With r2SCAN ΔSCF on r2SCAN+rVV10 geometries, we obtain for a Sb atom (in C4H12N2Sb; bonded to 2 N, and to O of the surface) of the adsorbed product of the step O-H* + Sb(NMe2)3 → O-Sb(NMe2)2* + HNMe2 on hydroxyl-covered monoclinic HfO₂(1̄11) with OH densities of 2.3 nm⁻² (terminal) and 2.3 nm⁻² (bridging) (surface concentration Γ = 0.76 nm⁻²) (remark: its lab check passed, but had no case like this; its calibration, in a metal, may not carry over; the product may have lower forms; less sure, as electrons probably drifted into a level that the hole pulls down) a binding energy Eb of the antimony 3d5/2 level with respect to the vacuum level of the surface without adsorbates (calibrated to one measured line) of 535.24 eV.